- the aqueous cleavage of the Si-C bond of Si(CH3)3-CH3 (a cluster model of a low-k organosilicate) by acid hydrolysis with H3O⁺, 3 further explicit waters, etchant at 1 mol/L, dissociative path: LC-ωPBE-D3(BJ)/SMD//B3LYP-D4 (remark: this method missed its lab check; probably too high, as the hydronium must stay beside the bond) free energy of the pre-reaction complex with respect to the isolated reactants at 25 °C 31.2 kJ mol⁻¹, Gibbs energy of the first transition state relative to the separated reactants (Si-C breaks and H transfer, 25 °C) 156.3 kJ/mol, relative Gibbs free energy of the intermediate at 25 °C (bond broken and not replaced, separated reactants = 0) 137.9 kJ mol⁻¹, ΔG(TS2, Si–O formation + H transfer) vs. separated reactants at 25 °C 146.5 kJ mol⁻¹, Gibbs free energy change from the separated reactants to the product complex at 25 °C -51.6 kJ mol⁻¹
- aqueous oxidation of the Si-Si bond of SiH(SiH3)2-SiH3 (a cluster model of silicon) by peracetic acid with HF, 3 more explicit waters, c(etchant) = 1 mol/L, etchant preassembled, oxidation in one step: PBE0-D3(BJ)/SMD//B3LYP-D4 (remark: this method missed its lab check) free energy of the pre-reaction complex with respect to the isolated reactants at 25 °C 24.5 kJ mol⁻¹, Gibbs energy of the transition state relative to the separated reactants (2 Si-O bonds form, Si-Si breaks, O-O breaks and 2 H transfers, 25 °C) 108.1 kJ/mol, Gibbs free energy change from the separated reactants to the product complex at 25 °C -434.7 kJ mol⁻¹
- aqueous cleavage of the Si-O bond of Si(OH)2(O⁻)-OSiH3 (a cluster model of SiO2 in an alkali) by OH⁻, associative attack at 1 molar etchant, with 3 more water molecules included explicitly: LC-ωPBE-D3(BJ)/SMD//B3LYP-D4 (remark: this method missed its lab check; continuum solvation is poor at so high a charge) free energy of the pre-reaction complex with respect to the isolated reactants at 25 °C 3.9 kJ mol⁻¹, G(TS1) − G(separated reactants) for Si–O formation at 25 °C 61.0 kJ mol⁻¹, Gibbs free energy change for forming the intermediate adduct from the separated reactants at 25 °C 42.7 kJ mol⁻¹, G(TS2) − G(separated reactants) for the Si–O bond-breaking step at 25 °C 45.0 kJ mol⁻¹, Gibbs free energy change from the separated reactants to the product complex at 25 °C -2.1 kJ mol⁻¹
- cleavage of the Ge–H bond in the germanium cluster model Ge(GeH3)2(OH)–H by HF in aqueous solution, extra explicit H2O: 3, etchant: 1 mol/L, pathway: direct, no adduct: LC-ωPBE-D3(BJ)/SMD//B3LYP-D4 (remark: this method missed its lab check) free energy of the pre-reaction complex with respect to the isolated reactants at 25 °C 17.2 kJ mol⁻¹, ΔG‡ vs. separated reactants (Ge–F formation, Ge–H cleavage, H transfer, 25 °C) 130.6 kJ mol⁻¹, Gibbs free energy change from the separated reactants to the product complex at 25 °C -4.3 kJ mol⁻¹
- Si–O bond cleavage in Si(OSiH3)2(OH)-OSiH3 (a cluster model of SiO2) by OH⁻ in aqueous solution, associative attack at 1 molar etchant, with 3 more water molecules included explicitly: DLPNO-CCSD(T)/CBS//B3LYP-D4 plus ωB97M-V/SMD solvation (remark: this method missed its lab check) free energy of the pre-reaction complex with respect to the isolated reactants at 25 °C -23.0 kJ mol⁻¹, G(TS1) − ΣG(isolated reactants) at 25 °C (Si–O bond formation and 2 H transfers) 57.3 kJ mol⁻¹, Gibbs free energy change for forming the intermediate adduct from the separated reactants at 25 °C 1.8 kJ mol⁻¹, G(TS2) − G(separated reactants) for the Si–O bond-breaking step at 25 °C 32.7 kJ mol⁻¹, Gibbs free energy change from the separated reactants to the product complex at 25 °C -8.8 kJ mol⁻¹
- aqueous Ge(OH)F2-OGe(OH)3 + F⁻ reaction (Ge–O cleavage, GeO2 cluster model), associative attack at 1 molar etchant, with 3 more water molecules included explicitly: r2SCAN-D4/SMD//B3LYP-D4 (remark: this method missed its lab check) free energy of the pre-reaction complex with respect to the isolated reactants at 25 °C -10.6 kJ mol⁻¹, G_rel of the 1st intermediate (adduct, T = 25 °C, referenced to separated reactants) -48.9 kJ mol⁻¹, ΔG_TS2 relative to the free reactants (Ge-O bond forming, T = 25 °C) -37.4 kJ mol⁻¹, G(INT2, adduct) − G(separated reactants) at 25 °C -52.4 kJ mol⁻¹, relative free energy of TS3 (3 H transfers, 25 °C, isolated reactants = 0) -36.7 kJ mol⁻¹, Gibbs energy of the third reaction intermediate (adduct) minus the summed Gibbs energies of the individual reactants at 25 °C -42.8 kJ mol⁻¹
- the aqueous cleavage of the Si-Cl bond of Si(OSiH3)3-Cl (a cluster model of SiO2 with leftover Cl) by acid hydrolysis with H3O⁺, 3 further explicit waters, etchant at 1 mol/L, associative path: ωB97M-V/SMD//B3LYP-D4 (remark: this method missed its lab check; probably too high, as the hydronium must stay beside the bond) free energy of the pre-reaction complex with respect to the isolated reactants at 25 °C 43.6 kJ mol⁻¹, G(TS1) − G(separated reactants) for Si–O formation at 25 °C 78.8 kJ mol⁻¹, Gibbs free energy change for forming the intermediate adduct from the separated reactants at 25 °C 74.0 kJ mol⁻¹, Gibbs free energy of TS2 (Si–Cl bond cleavage with H transfer) relative to the separated reactants at 25 °C 77.3 kJ mol⁻¹, Gibbs free energy change from the separated reactants to the product complex at 25 °C 45.8 kJ mol⁻¹
- Si–Si bond breaking by F⁻ attack on SiH2(OH)-SiH2OH in water (cluster model for Si), associative attack at 1 molar etchant, with 3 more water molecules included explicitly: LC-ωPBE-D3(BJ)/SMD//B3LYP-D4 (remark: this method missed its lab check) free energy of the pre-reaction complex with respect to the isolated reactants at 25 °C 16.0 kJ mol⁻¹, G(TS1) − G(separated reactants) for Si–F formation at 25 °C 41.7 kJ mol⁻¹, G_rel of the 1st intermediate (adduct, T = 25 °C, referenced to separated reactants) 32.8 kJ mol⁻¹, ΔG(TS2, Si–Si cleavage) vs. separated reactants at 25 °C 85.5 kJ mol⁻¹, ΔG(IM2) relative to isolated reactants (bond cleaved, new group on central atom, T = 25 °C) 75.2 kJ mol⁻¹, Gibbs free energy change from the separated reactants to the product complex at 25 °C -74.1 kJ mol⁻¹
- the aqueous cleavage of the Y-O bond of YF2(H2O)-OY(OH)2(H2O) (a cluster model of Y2O3) by H2O2 (keeping its O-O bond), 3 further explicit waters, etchant at 1 mol/L, a path on which the metal first binds the new group: ωB97M-V/C-PCM//B3LYP-D4 (remark: this method missed its lab check; includes the metal's uptake of water; the metal may hold too few waters; forms with a further bridge, which can be much lower, were left out) free energy of the pre-reaction complex with respect to the isolated reactants at 25 °C -82.4 kJ mol⁻¹, ΔG_TS1 referenced to the separate reactants (Y–O bond making and H transfer, T = 25 °C) -75.7 kJ mol⁻¹, ΔG of the intermediate vs. separated reactants (bond intact, new ligand other than H2O on the metal, 25 °C) -149.2 kJ mol⁻¹, Gibbs energy of the second transition state relative to the separated reactants (Y-O forms and Y-O breaks, 25 °C) -97.2 kJ/mol, Gibbs free energy change from the separated reactants to the product complex at 25 °C -93.4 kJ mol⁻¹
- aqueous cleavage of the In-O bond of In(OH)2(H2O)-OZn(OH)(H2O)2 (a cluster model of an oxide of In, Ga, Zn or Sn, such as IGZO or ITO) by acid hydrolysis with H3O⁺, 3 additional explicit water molecules, 1 M etchant, hydrolysis: r2SCAN-D4/SMD//B3LYP-D4 (remark: this method missed its lab check; includes the metal's uptake of water; the metal may hold too few waters; forms with a further bridge, which can be much lower, were left out) free energy of the pre-reaction complex with respect to the isolated reactants at 25 °C -51.3 kJ mol⁻¹, Gibbs free energy of activation for In–O bond cleavage at 25 °C relative to the separated reactants -5.8 kJ mol⁻¹, Gibbs free energy change from the separated reactants to the product complex at 25 °C -28.1 kJ mol⁻¹
- aqueous MoO2(OH)-OMoO2OH + Cl⁻ reaction (Mo–O cleavage, MoO3 cluster model), pathway with the entering group first bound to the metal, at 1 M etchant with 3 more explicit waters: ωB97M-V/C-PCM//B3LYP-D4 (remark: this method missed its lab check; includes the metal's uptake of water; the metal may hold too few waters; forms with a further bridge, which can be much lower, were left out) free energy of the pre-reaction complex with respect to the isolated reactants at 25 °C -13.8 kJ mol⁻¹, G(TS1) − G(separated reactants) for Mo–Cl formation at 25 °C 18.9 kJ mol⁻¹, ΔG of the intermediate vs. separated reactants (bond intact, new ligand other than H2O on the metal, 25 °C) -6.3 kJ mol⁻¹, Gibbs free energy change from the separated reactants to the product complex at 25 °C -2.0 kJ mol⁻¹
- aqueous oxidation of the Si-H bond of Si(SiH3)(NH2)(OH)-H (a cluster model of silicon with nitrogen) by HO2⁻, with 3 extra water molecules treated explicitly, 1 mol L⁻¹ etchant, oxidation via a multistep mechanism: DLPNO-CCSD(T)/CBS//B3LYP-D4 plus ωB97M-V/SMD solvation (remark: this method missed its lab check) free energy of the pre-reaction complex with respect to the isolated reactants at 25 °C -4.0 kJ mol⁻¹, G(TS1) − G(separated reactants) for Si–O formation at 25 °C 22.1 kJ mol⁻¹, Gibbs free energy change for forming the intermediate adduct from the separated reactants at 25 °C 2.7 kJ mol⁻¹, relative Gibbs energy of TS2 at 25 °C (forming H-O, breaking Si-H and O-O, transferring H, separated reactants = 0) 36.9 kJ mol⁻¹, Gibbs free energy change from the separated reactants to the product complex at 25 °C -457.1 kJ mol⁻¹
- aqueous cleavage of the Si-H bond of Si(OSiH3)(SiH3)(OH)-H (a cluster model of silicon with oxygen) by water, associative route in pure H₂O, 3 explicit waters in addition to the reactants: ωB97M-V/C-PCM//B3LYP-D4 (remark: this method missed its lab check) free energy of the pre-reaction complex with respect to the isolated reactants at 25 °C 19.3 kJ mol⁻¹, G(TS1) − ΣG(isolated reactants) at 25 °C (Si–O bond formation and 2 H transfers) 93.2 kJ mol⁻¹, Gibbs free energy change for forming the intermediate adduct from the separated reactants at 25 °C 90.5 kJ mol⁻¹, free energy of the second transition state (Si–H bond breaking and hydrogen transfer) with respect to the isolated reactants at 25 °C 96.5 kJ mol⁻¹, Gibbs free energy change from the separated reactants to the product complex at 25 °C -77.7 kJ mol⁻¹
- splitting of the silicon–hydrogen bond of SiH2(GeH3)–H (a cluster mimicking SiGe) by HF dissolved in water, associative attack at 1 molar etchant, with 3 more water molecules included explicitly: ωB97M-V/C-PCM//B3LYP-D4 (remark: this method missed its lab check) free energy of the pre-reaction complex with respect to the isolated reactants at 25 °C 37.3 kJ mol⁻¹, Gibbs free energy change for forming the intermediate adduct from the separated reactants at 25 °C 87.2 kJ mol⁻¹, free energy of the second transition state (Si–H bond breaking and hydrogen transfer) with respect to the isolated reactants at 25 °C 94.1 kJ mol⁻¹, Gibbs free energy change from the separated reactants to the product complex at 25 °C -37.3 kJ mol⁻¹
- hydrolysis of the Sn–O bond in the SnO2 cluster model Sn(OH)3-OSn(OH)3 by H2O in aqueous solution, hydrolytic cleavage in neat water with 3 additional explicit waters: r2SCAN-D4/SMD//B3LYP-D4 (remark: this method missed its lab check; includes the metal's uptake of water; the metal may hold too few waters; forms with a further bridge, which can be much lower, were left out) free energy of the pre-reaction complex with respect to the isolated reactants at 25 °C -87.7 kJ mol⁻¹, Gibbs free energy of activation for Sn–O bond cleavage at 25 °C relative to the separated reactants -43.4 kJ mol⁻¹, Gibbs free energy change from the separated reactants to the product complex at 25 °C -49.1 kJ mol⁻¹
- Si–N bond-breaking reaction between HF2⁻ and a cluster mimicking silicon nitride (Si(NH2)F2-N(SiH3)2) under aqueous conditions, associative attack at 1 molar etchant, with 3 more water molecules included explicitly: ωB97M-V/C-PCM//B3LYP-D4 (remark: this method missed its lab check) free energy of the pre-reaction complex with respect to the isolated reactants at 25 °C 33.5 kJ mol⁻¹, G(TS1) − G(separated reactants) for Si–F formation at 25 °C 40.1 kJ mol⁻¹, G_rel of the 1st intermediate (adduct, T = 25 °C, referenced to separated reactants) -3.2 kJ mol⁻¹, Gibbs free energy change from the isolated reactants to the second transition state (involving 2 H transfers) at 25 °C 12.5 kJ mol⁻¹, G(INT2, adduct) − G(separated reactants) at 25 °C -16.2 kJ mol⁻¹, ΔG(isolated reactants → TS3) at 25 °C with the Si-O bond forming in TS3 -2.4 kJ mol⁻¹